TiRu4Sn3 [I4/mmm]; r²SCAN; 5p orbital population per Sn atom (occupied states): 2.6; centroid of the occupied Sn 5p PDOS (E_F = 0): -4.86 eV
CaCoB14 [Imma]; r²SCAN; 3d orbital population per Co atom (occupied states): 7.6; cobalt 3d band centre (filled states only, valence band top at zero): -2.66 eV; 2p orbital population per B atom (occupied states): 2.5; boron 2p band centre (filled states only, valence band top at zero): -5.69 eV